Simulation summary

r2SCAN+U gives MgVO2 (space group R-3m) a gain of a spin spiral over the lowest collinear order of 8.9 meV per magnetic atom, a twist of the spin spiral of 401 ° per nm, a period of the spin spiral of 9 Å and an angle from collinear of the spiral's nearest spins that turn of 60 °.

r2SCAN meta-GGA gives Gd6WO12 (space group R-3, rhombohedral) a gain of a spin spiral over the lowest collinear order of 0.0 meV per magnetic atom, an angle from collinear of the spiral's nearest spins that turn of 0.00 ° and a twist of the spin spiral of 0 ° per nm.